compound & space group & case & theory & result \\
\hline
Ga₂BaSe₂Te₂ & Cccm & - & r2SCAN meta-GGA & lowest optical phonon frequency at Γ (imaginary shown as negative) 29.10 cm⁻¹; mean κ_lat (T = 300 K) 1.414 W/(m K); orientation-averaged phonon thermal conductivity at 300 K for isotopically pure material 1.432 W/(m K) \\
BiIrTi₆ & Pm3̄ & - & HSE06 hybrid DFT & lowest optical phonon frequency at Γ (imaginary shown as negative) 98.44 cm⁻¹ \\
MnCo7 & Fm-3m & - & MEAM (force field) & lowest optical phonon frequency at Γ (imaginary shown as negative) 134.9 cm⁻¹ \\
Al₂Pd & P6̄2m & - & MEAM (force field) & lowest optical phonon frequency at Γ (imaginary shown as negative) 60.12 cm⁻¹ \\
CaPtSiGe2 & I4mm & - & HISS & lowest optical phonon frequency at Γ (imaginary shown as negative) 110.8 cm⁻¹ \\
TiSiC₂ & P3m1 & P = 3 GPa & DFT (PBEsol) & lowest optical phonon frequency at Γ (imaginary shown as negative) 203.0 cm⁻¹; mean κ_lat (T = 300 K) 88.27 W/(m K); in-plane (⊥ c) lattice thermal conductivity at 300 K 104.5 W/(m K); phonon thermal conductivity along the c-axis at 300 K 55.85 W/(m K); orientation-averaged phonon thermal conductivity at 300 K for isotopically pure material 94.18 W/(m K) \\
VRh & P4/mmm & - & DFT (PBEsol) & lowest optical phonon frequency at Γ (imaginary shown as negative) 179.7 cm⁻¹ \\
BiY₂O₂ & I4/mmm & - & SevenNet-0 (machine-learned potential) & lowest optical phonon frequency at Γ (imaginary shown as negative) 43.25 cm⁻¹ \\
AlGa₂InSb₄ & Amm2 & biaxially strained by -1% in the (100) plane & r2SCAN meta-GGA & lowest optical phonon frequency at Γ (imaginary shown as negative) 36.01 cm⁻¹ \\
IBr₃ & P1̄ & P = 2 GPa & DFT-LDA & lowest optical phonon frequency at Γ (imaginary shown as negative) 41.25 cm⁻¹ \\
K₆O₂S & P3̄1m & P = 1.5 GPa & DFT (PBEsol) & lowest optical phonon frequency at Γ (imaginary shown as negative) -25.84 cm⁻¹ \\
Ga2AlTe3 & C2/m & +2.4% uniaxial strain along [010], other dimensions held & PET-OMat-S+D3(BJ) (machine-learned potential) & lowest optical phonon frequency at Γ (imaginary shown as negative) 37.93 cm⁻¹ \\
VLiTe₂ & P6₃/mmc & biaxially strained by -1% in the (0001) plane & r2SCAN meta-GGA & lowest optical phonon frequency at Γ (imaginary shown as negative) 35.70 cm⁻¹ \\
Ag₂NaKC₄N₄ & P2/m & P = 4 GPa & HSE06 hybrid DFT & lowest optical phonon frequency at Γ (imaginary shown as negative) 32.59 cm⁻¹ \\
As₂Te₂Se & Immm & - & DFT (PBEsol) & lowest optical phonon frequency at Γ (imaginary shown as negative) -61.64 cm⁻¹ \\
CaCuO2 & P4/mmm & +2% uniaxial strain along [100], other dimensions held & rev-vdW-DF2 & lowest optical phonon frequency at Γ (imaginary shown as negative) 81.67 cm⁻¹ \\
InLaTe₂ & R3m & +2% axial strain along [112̄0] at fixed cross-section & DFT (PBEsol) & lowest optical phonon frequency at Γ (imaginary shown as negative) 48.63 cm⁻¹ \\
V₄Zr₃HfGe₄ & I4mm & - & r2SCAN meta-GGA & lowest optical phonon frequency at Γ (imaginary shown as negative) 107.8 cm⁻¹ \\
Ga₂AuLa₃ & P4/mmm & -2.25% (001) biaxial strain, out-of-plane dimension fixed & PET-OMat-S (machine-learned potential) & lowest optical phonon frequency at Γ (imaginary shown as negative) 52.90 cm⁻¹ \\
ZnRuZrHf & I4/mmm & using the HfNbRuZn cell parameters & r2SCAN meta-GGA & lowest optical phonon frequency at Γ (imaginary shown as negative) 102.0 cm⁻¹ \\
WNb2Mo3 & Amm2 & - & DFT (PBEsol) & lowest optical phonon frequency at Γ (imaginary shown as negative) 132.8 cm⁻¹; electron-phonon coupling constant λ 0.261; electronic MFP λe (T = 300 K) 17.78 nm \\
B20 cobalt monosilicide & - & under uniaxial strain of -1.2% in the [110] direction & DFT (PBEsol) & lowest optical phonon frequency at Γ (imaginary shown as negative) 203.0 cm⁻¹ \\
CuLi₅O₄ & C2/m & biaxially strained by -1% in the (100) plane & MACE-MPA-0 (machine-learned potential) & lowest optical phonon frequency at Γ (imaginary shown as negative) 242.3 cm⁻¹ \\
ZnBaGe & P6̄m2 & - & DFT (PBEsol) & lowest optical phonon frequency at Γ (imaginary shown as negative) 87.93 cm⁻¹ \\
WVTi & I4mm & - & HSE06 hybrid DFT & lowest optical phonon frequency at Γ (imaginary shown as negative) 170.9 cm⁻¹ \\
YPd6Al & P4/mmm & - & DFT (PBEsol) & lowest optical phonon frequency at Γ (imaginary shown as negative) 98.86 cm⁻¹; e-ph resistivity at 300 K (I ∥ ab) 24.43 μΩ·cm; 300 K lattice-scattering resistivity along c 20.35 μΩ·cm; electron-phonon coupling constant λ 0.319; electronic MFP λe (T = 300 K) 9.856 nm \\
TlAgSe₂ & R3̄m & +2.4% (112̄0) biaxial strain, out-of-plane dimension fixed & r2SCAN meta-GGA & lowest optical phonon frequency at Γ (imaginary shown as negative) -30.49 cm⁻¹ \\
Sn₂Pd & I4/mcm & - & PET-OMAD-S (machine-learned potential) & lowest optical phonon frequency at Γ (imaginary shown as negative) 54.93 cm⁻¹ \\
AlScSi & I4₁md & - & DFT (PBEsol) & lowest optical phonon frequency at Γ (imaginary shown as negative) 69.16 cm⁻¹ \\
trigonal selenium & - & biaxially strained by -2.25% in the (101̄0) plane & PET-OMat-S+D3(BJ) (machine-learned potential) & lowest optical phonon frequency at Γ (imaginary shown as negative) 118.8 cm⁻¹ \\
Sn₂Ag & Fm3̄m & - & r2SCAN meta-GGA & lowest optical phonon frequency at Γ (imaginary shown as negative) 85.66 cm⁻¹ \\
kyawthuite (SbBiO₄) & - & - & DFT (PBEsol) & lowest optical phonon frequency at Γ (imaginary shown as negative) 76.52 cm⁻¹ \\